DFT results

crystal, symmetry, system, method, remark, result
4H-SiC, P63mc, "Mg on Si's site next to a vacancy of C, 4H polytype, charge 0, on the C site with 4 Si at 1.88 to 1.90 Å and the Si site with 4 C at 1.88 to 1.89 Å", DFT-r2SCAN, the vacancy's electrons may be shared out unevenly, average Bader charge of 2 C atoms 3.6 Å from the defect center -2.71 e; average Bader charge of 2 C atoms 3.8 Å from the defect center -2.71 e
tetragonal perovskite BaTiO₃, -, Cd incorporated on the Ba sublattice (Cd_Ba), DFT-HSE06, the perfect host is probably unstable at 0 K, lower limit of the stable charge states 0.00 e
TiC, Fm-3m, "Ir incorporated on the C sublattice (Ir_C), chemical potentials bounded by the elemental phases or spontaneous vacancy formation, competing compounds not considered", PBEsol on r2SCAN geometries, not checked against measurements, "solution energy of Ir under Ti-rich conditions, relative to bulk Ir 5.17 eV; solution energy of Ir under C-rich conditions, relative to bulk Ir 5.84 eV"
gas-phase dissociative ionization e⁻ + BMe3(OMe2) → BMe2(OMe2) + CH3⁺ + 2 e⁻, -, -, r2SCAN-D4//ωB97X-D3(BJ), not checked against measurements, thermodynamic threshold energy at 0 K 13.98 eV
bare monoclinic HfO2(001), -, "etch step *HfBr + HBr(g) → *HfBr-Br + H (on 1 O), where Br is shared with Hf (HBr splitting its H-Br bond; once the site has reacted with 1 HBr), 1.06 nm² cell", rev-vdW-DF2//r2SCAN+rVV10, "not checked against measurements; the surface is metastable, as it has a lower form", E_ads before reaction (negative = bound) -0.42 eV; product energy with respect to the separated reactants -0.91 eV
clean Cu(111), -, "C atom (bonded to 3 H and C; one of 12 alike) of intact adsorbed Hf(OtBu)4, at a coverage of 0.67/nm²", PBEsol ΔSCF on r2SCAN+rVV10 geometries, "not checked against measurements; a charge-transfer final state, so the main line may lie higher", "core-level C 1s binding-energy shift (relative to C bonded to 3 H and C in gaseous Hf(OtBu)4, after adding the adsorbate-free surface's work function) -0.45 eV"
wurtzite GaN, P63mc, "Be on Ga's site next to Sc on Ga's site, net spin 1 μB at charge 0 and 0 μB at charge -1", DFT-r2SCAN, one charge would lose its carrier to a band; from an extrapolated curve; such values missed their lab check, "reorganisation energy λ for q = 0, starting at the q = -1 equilibrium geometry 0.65 eV; S (q = 0, from the q = -1 geometry) 19"
2H-WSe₂, -, "P incorporated on the Se sublattice (P_Se), M_tot = 1 μ_B at q = 0, M_tot = 0 μ_B at q = -1", DD-r2SCAN, depends on the cell's size, generalised configuration coordinate offset ΔQ between the 0 and -1 charge states 0.84 amu^½ Å; largest atomic displacement between the 0 and -1 charge states 0.04 Å
the gas-phase silylation InF3 + Si2Cl6 → In(SiCl3)F2 + SiCl3F, -, -, transition-state theory with Eckart tunneling on PBE0-D3(BJ)//ωB97X-D3(BJ), not checked against measurements, log10 of the high-pressure-limit rate constant (cm³ molecule⁻¹ s⁻¹) at 100 °C -17.1; log10 of the high-pressure-limit rate constant (cm³ molecule⁻¹ s⁻¹) at 200 °C -16.6; log10 of the high-pressure-limit rate constant (cm³ molecule⁻¹ s⁻¹) at 300 °C -16.2; log10 of the high-pressure-limit rate constant (cm³ molecule⁻¹ s⁻¹) at 400 °C -16.0
amorphous indium gallium zinc oxide with an atomic ratio of In:Ga:Zn = 1:4:1, -, "O atom (bonded to 1 In and 2 Ga; 2.69 Å from the defect) at an O vacancy holding one H (charge -1; as H on metal; the missing O was bonded to 3 Ga and 1 Zn; nearest metals Ga at 1.5 Å, Ga at 1.8 Å, Zn at 2.2 Å, Ga at 2.4 Å and Zn at 3.4 Å)", HSE06 on r2SCAN geometries, "such values missed their lab check; a learned potential made the glass; it may ionize in a larger cell; metals trap two of the electrons, and in HSE06 such forms are almost never as stable as charge +1", ¹⁷O QCC (C_Q) 3.94 MHz
amorphous Ga-Zn oxide (Ga:Zn = 2:1), -, "O atom (bonded to 2 Ga and 1 Zn; 2.72 Å from the defect) at an O vacancy holding one H (charge +1; as H on metal; the missing O was bonded to 2 Ga and 1 Zn; nearest metals Ga at 1.7 Å, Zn at 3.0 Å, Ga at 3.0 Å, Ga at 3.2 Å and Ga at 3.5 Å)", DFT-r2SCAN, such values missed their lab check; a learned potential made the glass; includes a lasting rearrangement of the glass, ¹⁷O QCC (C_Q) 4.51 MHz; asymmetry parameter η of the electric field gradient tensor 0.25
"SiH₃SiH₂* → SiH₃* + SiH₂* on Si/Mo₃Si(110) (Si-terminated substrate, 14.8 added Si/nm²)", -, surface cell area 1.35 nm², harmonic transition-state theory on optB88-vdW//rev-vdW-DF2, the same calculation in rev-vdW-DF2 missed its lab check on clean surfaces' barriers; the surface itself rearranges; an adsorbed state may be short-lived; the layer has a lower arrangement that the search missed, "300 °C reverse rate constant per site at unit coverages, log10(k/s⁻¹) -3.5"
α-cristobalite SiO₂ (101) with silanol number α_OH = 4.9 nm⁻² (single silanols), -, "W atom (in Cl3HW; bonded to H and 3 Cl, and to 2 O of the surface) of the adsorbed product of the step O-WCl4* + AlHMe2 → O-WHCl3* + AlMe2Cl (earlier: WCl5 binds at O-H and loses Cl as HCl), at a coverage of 0.61/nm²", r2SCAN ΔSCF on r2SCAN+rVV10 geometries, "not checked against measurements; the product may have lower forms; less sure, as electrons probably drifted into a level that the hole pulls down; about the mean of a spin-split line; less sure for a transition metal in a compound", W 4f7/2 CLS relative to W coordinated to 6 F in an isolated WF₆ molecule -5.33 eV; final-state contribution to the W 4f7/2 core-level shift relative to W bonded to 6 F in gas-phase WF₆ -1.78 eV
Al–O bond-breaking reaction between HF₂⁻ and Al(OH)₂(H₂O)-OSi(OH)₃ (aluminum silicate in the cluster approximation) under aqueous conditions, -, "3 extra explicit H2O, [etchant] = 1 M, incoming ligand coordinates to the metal first", PBE0-D3(BJ)/SMD//B3LYP-D4, "this method missed its lab check; includes the metal's uptake of water; the metal may hold too few waters; forms with a further bridge, which can be much lower, were left out", Gibbs free energy of the reactant complex relative to the separated reactants at 25 °C -24.6 kJ/mol
amorphous In-Ga-O with In:Ga = 2:1, -, "O atom (bonded to 3 In and 1 Ga; 3.46 Å from the defect) at interstitial H (charge +1; as a hydroxyl; nearest metals Ga at 2.4 Å, Ga at 2.4 Å, Ga at 2.4 Å, In at 2.8 Å and In at 2.9 Å)", DFT-r2SCAN, such values missed their lab check; a learned potential made the glass, ¹⁷O QCC (C_Q) -2.42 MHz; asymmetry parameter η of the electric field gradient tensor 0.53
interstitial oxygen in low-density amorphous InGaZnO₄ (4.75 g/cm³), -, "at a site where it rests at charge 0 as a peroxide ion, with O bonded to Ga at 1.90 Å, In at 2.28 Å, and O bonded to Zn at 2.15 Å, In at 2.25 Å, In at 2.26 Å, Fermi level at the conduction band minimum, against ½O2", HSE06 (relaxed in HSE06), "a learned potential made the glass; not checked against measurements, and a related check on crystals missed; one site in one model; includes a lasting rearrangement of the glass; a lower form of another sort isn't counted", "E_form, charge state -1 0.03 eV"
reactant complex of the gas-phase ligand exchange Mo(N(CH3)2)4 + SiH2I2 → Mo(N(CH3)2)3I + SiH2IN(CH3)2, -, multiplicity: singlet, ωB97X-V, -, Mo–N distance (bond broken in the reaction) 2.17 Å; Mo-N MBO (bond broken on reaction) 0.49; Si–I distance (bond broken in the reaction) 2.47 Å; Si-I MBO (bond broken on reaction) 1.11; Mo–I distance (bond formed in the reaction) 4.49 Å; molybdenum-iodine bond order from Mayer analysis for the bond that the reaction forms 0.03
polar orthorhombic Hf₀.₅Zr₀.₅O₂(111) thin film (space group Pca2_1) with platinum (111) top and bottom electrodes shorted together, -, "6 cation planes thick, ordered alloy, fcc Pt strained to fit the film, abrupt single-domain model, polarization counted from cubic fluorite, with 1 O removed for each outermost cation at its top interface, polarized away from the top interface", LDA on r2SCAN+rVV10 geometries, the same calculation in HSE06 missed its lab check, n-type SBH (polarization away from the interface) 1.36 eV; conduction-band offset from the electrode Fermi level (P toward the interface) 2.02 eV; hole barrier Φ_h at the interface with negative bound polarization charge 2.64 eV; hole injection barrier at the electrode to which the polarization points 1.98 eV
"O-precovered Ir(111)-(2×2) (¼ ML, fcc hollows) after F uptake of 15.7 per nm²", -, 1.02 nm² surface cell, RPBE//r2SCAN+rVV10, "a rebuilt layer, which a real surface needn't reach; r2SCAN+rVV10 missed its lab check on level shifts", "surface work function 7.83 eV; modification-induced work function change, ΔΦ 2.40 eV"
Si2N2O, -, "recoiling N atom, sinoite structure, axes c < b < a, bonded to 3 Si, 200-atom cell at 0 K, kicked about 3° off the line of one of its bonds, away from that neighbour, 60° from pointing at a bonded neighbour, 14° from the c axis, on a line that passes 1.1 Å from the N atom 2.5 Å ahead, one trajectory after a recoil of 15.7 eV", PBEsol on r2SCAN geometries, not checked against measurements, stored energy of the relaxed damage 8.12 eV
"bare Si0.5Ge0.5(100), with buckled dimers (p(2×2))", -, "Cl atom (bonded to Si, and to Si of the surface) of intact adsorbed Si2Cl6, coverage 0.82 per nm²", PBEsol ΔSCF on r2SCAN+rVV10 geometries, "its lab check passed, but had no case like this; one random arrangement of the alloy; at best metastable, as a reacted form is lower", BE(Cl 2p3/2) relative to E_vac of the surface prior to adsorption (single-line experimental calibration) 204.58 eV
polar o-phase (Pca21) HfO₂ (010) film with 6 layers of metal ions and vacuum on both sides, -, "polar axis c, unpassivated 2×1 cell, 1 Si replacing Hf in a 53 Å² cell, dopants at mid-thickness", r2SCAN on r2SCAN+rVV10 geometries, not checked against measurements; its sign can depend on which middle layer the dopants took, change in vacuum level difference upon doping (initially higher-E_vac face minus initially lower-E_vac face) 0.06 eV
pristine p(2×2)-reconstructed Ge(100) with buckled dimers, -, "Cl atom (bonded to B; one of 2 alike) of intact adsorbed BCl3, at a coverage of 0.78/nm²", HSE06 ΔSCF on r2SCAN+rVV10 geometries, "not checked against measurements; partly dissociated, with a bond stretched by over 18%; at best metastable, as a reacted form is lower", Cl 2p3/2 binding energy minus that of Cl bonded to B in gaseous BCl₃ -3.04 eV
Mo(HI)NI adsorbed on Mo/N-terminated β-Mo2N(001), -, -, rev-vdW-DF2, "some starts fell apart, so it may be short-lived", r(Mo–N) within the adsorbate 2.01 Å